{"compound": "PdSbTe", "space_group": "P213", "method": "r2SCAN+rVV10", "lowest formation energy of an A_B + B_A antisite defect pair [eV]": 0.17}
{"compound": "MnCoAs", "space_group": "Pnma, no. 62", "method": "DFT (r2SCAN)", "lowest formation energy of an A_B + B_A antisite defect pair [eV]": 1.24}
{"compound": "BaAg3Te3", "space_group": "P63/m", "method": "DFT (r2SCAN)", "remark": "another defect is cheaper", "lowest formation energy of an A_B + B_A antisite defect pair [eV]": 1.73}
{"compound": "BiSb3Se6", "space_group": "R3m, no. 160", "system": "elements: metals", "method": "DFT (r2SCAN)", "lowest formation energy of an A_B + B_A antisite defect pair [eV]": -0.13}
{"compound": "Ag4Cd3Sn2Se9", "space_group": "P1, no. 1", "method": "r2SCAN+rVV10", "lowest formation energy of an A_B + B_A antisite defect pair [eV]": -0.21}
{"compound": "BaAg2SiS4", "space_group": "I222, no. 23", "method": "r2SCAN+rVV10", "lowest formation energy of an A_B + B_A antisite defect pair [eV]": 1.46}
{"compound": "MgSb2Te4", "space_group": "R-3m, no. 166", "method": "r2SCAN+rVV10", "lowest formation energy of an A_B + B_A antisite defect pair [eV]": -0.04}
{"compound": "Ni3In", "space_group": "Pm-3m, no. 221", "method": "DFT (r2SCAN)", "lowest formation energy of an A_B + B_A antisite defect pair [eV]": 0.87}
{"compound": "YMoN2", "space_group": "Pnma", "method": "DFT (r2SCAN)", "lowest formation energy of an A_B + B_A antisite defect pair [eV]": 3.65}
{"compound": "Ga4SnSb2Te", "space_group": "I-42m, no. 121", "method": "r2SCAN+rVV10", "lowest formation energy of an A_B + B_A antisite defect pair [eV]": 0.14}
{"compound": "Ag2BeGeS4", "space_group": "I-4, no. 82", "method": "DFT (r2SCAN)", "lowest formation energy of an A_B + B_A antisite defect pair [eV]": 1.10}
{"compound": "RbPrO2", "space_group": "R-3m, no. 166", "method": "DFT (r2SCAN)", "lowest formation energy of an A_B + B_A antisite defect pair [eV]": 2.76}
{"compound": "CuNb3O8", "space_group": "P21/c, no. 14", "method": "DFT (r2SCAN)", "lowest formation energy of an A_B + B_A antisite defect pair [eV]": 1.08}
{"compound": "Ba3Fe3NbSi2O14", "space_group": "P321", "method": "r2SCAN+U", "lowest formation energy of an A_B + B_A antisite defect pair [eV]": 0.67}
{"compound": "Li3Ni4Al2", "space_group": "P-3m1, no. 164", "method": "DFT (r2SCAN)", "lowest formation energy of an A_B + B_A antisite defect pair [eV]": 0.24}
{"compound": "MnFeGa2", "space_group": "P4/mmm, no. 123", "method": "DFT (r2SCAN)", "lowest formation energy of an A_B + B_A antisite defect pair [eV]": 0.19}
{"compound": "MnCo3Ga2", "space_group": "Cmmm, no. 65", "method": "DFT (r2SCAN)", "lowest formation energy of an A_B + B_A antisite defect pair [eV]": 0.03}
{"compound": "FeCo2Al8", "space_group": "Immm, no. 71", "method": "DFT (r2SCAN)", "lowest formation energy of an A_B + B_A antisite defect pair [eV]": 0.48}
{"compound": "LiMgPd2Al2", "space_group": "P-3m1, no. 164", "method": "DFT (r2SCAN)", "lowest formation energy of an A_B + B_A antisite defect pair [eV]": 0.13}
{"compound": "Ba3GaN3", "space_group": "P63/m, no. 176", "method": "DFT (r2SCAN)", "lowest formation energy of an A_B + B_A antisite defect pair [eV]": 3.41}
{"compound": "La2Ir2In", "space_group": "C2/c, no. 15", "method": "DFT (r2SCAN)", "lowest formation energy of an A_B + B_A antisite defect pair [eV]": 1.41}
{"compound": "HgCd2S3", "space_group": "Cc, no. 9", "method": "r2SCAN+rVV10", "lowest formation energy of an A_B + B_A antisite defect pair [eV]": 0.00}
{"compound": "C14 ScFe2", "space_group": "P63/mmc", "method": "DFT (r2SCAN)", "lowest formation energy of an A_B + B_A antisite defect pair [eV]": 1.91}
{"compound": "Tb2PbTe", "space_group": "R-3m, no. 166", "system": "elements: metals", "method": "DFT (r2SCAN)", "lowest formation energy of an A_B + B_A antisite defect pair [eV]": 0.08}
{"compound": "MgRh3", "space_group": "Imm2, no. 44", "method": "DFT (r2SCAN)", "lowest formation energy of an A_B + B_A antisite defect pair [eV]": 1.11}
{"compound": "AgIn2AsTe2", "space_group": "I-4m2, no. 119", "method": "r2SCAN+rVV10", "lowest formation energy of an A_B + B_A antisite defect pair [eV]": 0.66}
{"compound": "monoclinic Cu2GeS3", "space_group": "Cc", "method": "DFT (r2SCAN)", "lowest formation energy of an A_B + B_A antisite defect pair [eV]": 1.61}
{"compound": "orthorhombic BiSbSe3", "space_group": "Pnma", "method": "r2SCAN+rVV10", "lowest formation energy of an A_B + B_A antisite defect pair [eV]": 0.01}
{"compound": "HgZnGe2As4", "space_group": "I-4", "system": "elements: metals", "method": "DFT (r2SCAN)", "lowest formation energy of an A_B + B_A antisite defect pair [eV]": -0.01}
{"compound": "Fe4Pt5Zn", "space_group": "P4/mmm, no. 123", "method": "DFT (r2SCAN)", "lowest formation energy of an A_B + B_A antisite defect pair [eV]": 0.24}
{"compound": "LaAsS", "space_group": "Pnma, no. 62", "system": "elements: metals", "method": "r2SCAN+rVV10", "lowest formation energy of an A_B + B_A antisite defect pair [eV]": 4.69}
{"compound": "Cu2CdSiSeS3", "space_group": "Pmn21, no. 31", "system": "elements: metals", "method": "DFT (r2SCAN)", "lowest formation energy of an A_B + B_A antisite defect pair [eV]": 0.44}